Calculated properties

formula  symmetry  case  method  result
MoPt2Cd  P4/mmm  -  r2SCAN meta-GGA  density 15.45 g/cm³; mean distance to the nearest neighbour 2.759 Å; lattice constant a 2.816 Å; lattice constant c 8.114 Å; mean distance from the Mo site to its 12 nearest neighbours 2.766 Å
VTiNbS<sub>6</sub>  Cm, monoclinic  [010] axis strained uniaxially by -1.5%  rev-vdW-DF2  longest distance from Ti to its first shell of neighbours 2.485 Å; mean transverse strain 0.361 %